{"compound": "wurtzite AlN with Si on 6.25% of the cation sites and compensating vacancies on 2.08% of the cation sites", "system": "(0001) film at +1% biaxial strain, one quasi-random Al44Si3N48 cell, uniform polarization reversal through the layered hexagonal structure", "method": "r²SCAN+rVV10", "transition-state cell volume normalized per cation site [Å^3]": 18.44, "c/a ratio at the transition state": 1.395, "calculated E_gap (at the transition state) [eV]": 3.9}
{"compound": "polar orthorhombic ZrO₂ (space group Pca2_1) with 3.12% of the cations replaced by Sc and 3.12% by V", "system": "zero stress, one Zr₃₀ScVO₆₄ SQS supercell, coherent switching, oxygen moving across the cation planes, Pbcm pathway", "method": "r²SCAN+rVV10", "transition-state cell volume normalized per cation site [Å^3]": 32.85, "calculated E_gap (at the transition state) [eV]": 2.1}
{"compound": "antipolar orthorhombic (Pbca) HfO2 with Gd on 12.5% of the cation sites and compensating vacancies on 3.12% of the O sites", "system": "clamped to the polar phase's (001) plane at +2% biaxial strain, in its own lowest orientation, one quasi-random Hf28Gd4O62 cell", "method": "r²SCAN+rVV10", "volume per cation [Å^3]": 34.53, "in-plane film stress, averaged over the two in-plane directions (tensile > 0) [GPa]": 5.8}
{"compound": "Mg-doped layered hexagonal ZnS (50% of cation sites, layers held flat)", "system": "zero stress, one Zn₂₄Mg₂₄S₄₈ special quasirandom structure (SQS)", "method": "r²SCAN+rVV10", "volume per cation [Å^3]": 40.18, "lattice parameter ratio c/a": 1.331}